| compound | case | method | remark | Rh-C distance in the transition state (breaking bond) [Å] | magnitude of the transition state's imaginary frequency (rigid slab) [cm-1] | net Bader charge on the adsorbate in the transition state [e] | zero-point correction to the forward barrier [eV] |
|---|---|---|---|---|---|---|---|
| reaction Rh(cod)(Cp)* → Rh(cod)* + (Cp)* on Rh(111) precovered with 5.1 O per nm² | 1.57 nm² cell, cod: 1,5-cyclooctadiene | rev-vdW-DF2 | the saddle is mainly another motion than the bond's breaking | 2.23 | 42 | 0.40 | -0.02 |